First-principles data

Formula & Symmetry & System & Functional & Result \\
\hline
Mn2AuS4 & Fd-3m & neutral Au-on-S antisite, 28-atom cell & DFT-PBEsol & near-Fermi-level density of states (DOS, window half-width ≈ 0.4 eV) 0.553 states/eV per atom; spin polarisation near the Fermi level -60.95 %; net spin magnetization integrated over the cell 19.04 Bohr magnetons; max. atomic spin moment m$_s$ 2.337 Bohr magnetons \\
Sc$_4$ZrN$_4$ & I4/m, no. 87 & - & BEEF-vdW & near-Fermi-level density of states (DOS, window half-width ≈ 0.4 eV) 0.355 states/eV per atom \\
Ba$_6$IrPt$_2$ & R$\bar{3}$, no. 148 & substitutional Ag on the Ir site ($\mathrm{Ag_{Ir}}$), 1 in every 4 substituted & hybrid DFT (HSE06) & near-Fermi-level density of states (DOS, window half-width ≈ 0.4 eV) 0.564 states/eV per atom \\
TaCoSi & Pnma, no. 62 & - & DFT-PBEsol & near-Fermi-level density of states (DOS, window half-width ≈ 0.4 eV) 0.458 states/eV per atom \\
TiRh$_4$Al$_3$ & P4/mmm, no. 123 & - & hybrid DFT (HSE06) & near-Fermi-level density of states (DOS, window half-width ≈ 0.4 eV) 0.379 states/eV per atom \\
InGa2BAs4 & R3m & Hg substituting for In, 1 in 4 & HSE12s & near-Fermi-level density of states (DOS, window half-width ≈ 0.4 eV) 0.077 states/eV per atom \\
T′-La$_2$CuO$_4$ & - & substitutional Br on the O site ($\mathrm{Br_{O}}$) (4-fold site), 25% Br doping & optPBE-vdW & near-Fermi-level density of states (DOS, window half-width ≈ 0.4 eV) 0.015 states/eV per atom \\
ZnInSn & F$\bar{4}$3m, no. 216 & substitutional Ga on the Zn site ($\mathrm{Ga_{Zn}}$), 1 in every 8 substituted & HISS & near-Fermi-level density of states (DOS, window half-width ≈ 0.4 eV) 0.386 states/eV per atom \\